Si, substitutional Cr dopant, net spin 2 μB at charge 0 and 3 μB at charge -1 by HISS (remark: may be a broken-symmetry spin state; such values missed their lab check) -> emission linewidth at 0 K for electron capture by the 0 charge state 0.11 eV, FWHM at 0 K of the luminescence from hole capture by a centre of charge -1 0.12 eV
monoclinic HfO2 (P21/c), Re on Hf's site, net spin 2 μB at charge -1 and 3 μB at charge -2 by HISS (remark: a lower electronic state was found; one charge is never the lowest (negative U); the spin is unsure; one vibration describes it poorly; the host also self-traps holes; such values missed their lab check) -> FWHM at 0 K of the luminescence from hole capture by a centre of charge -2 0.43 eV
β-Si3N4, Si self-interstitial, net spin 0 μB at charge +2 and 1 μB at charge +1 by DFT-HSE06 (remark: such values missed their lab check) -> emission linewidth at 0 K for electron capture by the +2 charge state 0.48 eV, FWHM at 0 K of the luminescence from hole capture by a centre of charge +1 0.43 eV
4H-SiC, Si self-interstitial, net spin 0 μB at charge +4 and 1 μB at charge +3, in a metastable form at charge +4 by HISS (remark: one charge is never the lowest (negative U); an unsure charge correction; such values missed their lab check) -> emission linewidth at 0 K for electron capture by the +4 charge state 0.39 eV